Task: estimate the r2SCAN result for KBe2BO3Cl2 in R32.
Answer: mean atomic volume 16.4 Å3/atom

Task: estimate the PBEsol result for La3AsS3 in P2_1/m (+1.6% uniaxial strain parallel to [001]).
Answer: ΔE vs. the undeformed cell 1.602 meV atom⁻¹ and uniaxial normal stress (compression negative) 1.148 GPa

Task: estimate the PBEsol result for Mo2Co3Al in P6_3/mmc.
Answer: density of states within about 0.4 eV of the Fermi energy 1.345 states/eV per atom and structural energy difference relative to the Cmmm form -44.62 meV atom⁻¹

Task: estimate the HSEsol result for Re2AlGaSi2 in I-4m2 (remark: doubtful: it includes the strain energy of another functional's geometry).
Answer: relative energy vs. P4mm ordering 3.800 meV atom⁻¹

Q: What does PBEsol give for Nb2Ru in P-3m1?
A: The computed energy band gap is 0.00 eV.

Q: What does HLE17 give for CBrN in Pmmn (remark: doubtful)?
A: The hole effective mass mh* harmonically averaged over directions is 2.720 m₀.

Q: What does r2SCAN+rVV10 give for C20H16Br2 in P-1 (-0.75% biaxial strain parallel to (001))?
A: The electron band mass is 1.47 m₀.

Task: estimate the LDA result for Ti2IrPtCu2Al2 in P-4m2.
Answer: density of states within about 0.2 eV of the Fermi energy 0.646 states/eV per atom

Q: What does r2SCAN give for MnHgI2 in C2/m (remark: doubtful: it includes the strain energy of another functional's geometry)?
A: The formation energy per atom is -0.68 eV per atom.

Task: estimate the HSE06+D3 result for CS2 in Pbcn (remark: doubtful).
Answer: electron band mass 1.52 m₀

Task: estimate the PBEsol result for rhombohedral Ba2BiTaO6.
Answer: mean atomic volume 15.5 Å3/atom

Q: What does PET-OMat-S (machine-learned potential) give for Y3Ge7 in Cmmm?
A: The GH is 36.36 GPa, the VRH Young's modulus is 93.13 GPa, the Poisson's ratio (Voigt–Reuss–Hill average) is 0.281, the polycrystalline P-wave velocity is 4.399 km/s, the polycrystalline shear wave velocity is 2.428 km/s and the θD^el is 292.6 K.

Q: What does PET-MAD-S 1.6 (machine-learned potential) give for BaCaN4 in C2?
A: The mean atomic volume is 15.6 Å3/atom.

Task: estimate the TM result for AgInSeTe in R3m.
Answer: density of states within about 0.2 eV of the Fermi energy 0.254 states/eV per atom

Q: What does RPA@r2SCAN give for Nb4InAlC2 in P-6m2?
A: The formation energy per atom is -0.56 eV per atom.

Task: estimate the r2SCAN result for Mg3ZnGe2Si2O12 in P1 (remark: doubtful).
Answer: hole effective mass mh* harmonically averaged over directions 2.469 m₀

Q: What does r2SCAN give for In2AlBSb4 in Amm2?
A: The formation energy per atom is 0.07 eV per atom.

Q: What does HSE06 give for Re3FePdNi3 in P4mm (on the lattice of Co3FePdNi3)?
A: The density of states within about 0.2 eV of the Fermi energy is 0.570 states/eV per atom, the spin polarization P close to the Fermi level is -17.42 % and the highest spin magnetic moment among all atomic sites is 3.341 μB.

Task: estimate the r2SCAN result for PdAu4Ag3 in I4/mmm (-1.2% biaxial strain parallel to (001)).
Answer: out-of-plane strain normal to (001) 1.984 %

Q: What does r2SCAN give for Fe2Pd in P-3m1?
A: The total magnetic moment per atom is 2.15 Bohr magnetons per atom.

Q: What does PBEsol give for NbMnRhAl in F-43m?
A: The mean atomic volume is 13.7 Å3/atom.

Task: estimate the MGGAC result for Ti3VCrN5 in R3m (+2% biaxial strain in the (0001) plane).
Answer: density of states within about 0.2 eV of the Fermi energy 0.447 states/eV per atom, spin polarization P close to the Fermi level 9.55 % and highest spin magnetic moment among all atomic sites 2.480 μB

Q: What does PET-OMat-S+D3(BJ) (machine-learned potential) give for BTe in P-3m1?
A: The mean atomic volume is 20.2 Å3/atom.

Task: estimate the HSE06 result for Sc3O in P6_322 (+1.5% (0001) biaxial strain, out-of-plane dimension fixed).
Answer: density of states within about 0.2 eV of the Fermi energy 0.608 states/eV per atom

Task: estimate the MACE-MPA-0 (machine-learned potential) result for YLuTi2O7 in C2.
Answer: K0 123 GPa

Task: estimate the SevenNet-0 (machine-learned potential) result for Ni7Sb in P-6m2.
Answer: formation energy per atom -0.05 eV per atom

Task: estimate the CHGNet 0.3.0 (machine-learned potential) result for a sheet of Sb4SSeTe4 (-2% uniaxial strain along a shortest lattice vector).
Answer: ΔE vs. the undeformed cell 0.663 meV atom⁻¹ and 2D uniaxial stress σ (positive in tension) -0.156 N/m

Task: estimate the PBEsol+D3(BJ) result for Cd3In in Pm-3m (+1.6% biaxial strain parallel to (001)).
Answer: density of states within about 0.2 eV of the Fermi energy 0.363 states/eV per atom and Fermi-surface average of vF 13.54 10⁵ m/s

Task: estimate the SOGGA11-X result for Lu6TeO12 in R-3.
Answer: computed energy band gap 6.82 eV

Q: What does r2SCAN give for Ag2AlInSTe3 in P1?
A: The formation energy per atom is -0.47 eV per atom.

Task: estimate the HSE06 result for CsVF6 in F-43m (remark: doubtful: it includes the strain energy of another functional's geometry).
Answer: formation energy per atom -2.94 eV per atom

Task: estimate the PBEsol result for MnFe3PtNi3 in Imm2 (-0.5% biaxial strain parallel to (001)).
Answer: total magnetic moment per atom 1.51 Bohr magnetons per atom